Calculated properties

BaFeInO4 (space group Pc) by r²SCAN+U -> calculated band-gap energy 2.04 eV
orthorhombic lithium indium diselenide by r²SCAN+rVV10 -> formation energy per atom -1.03 eV atom⁻¹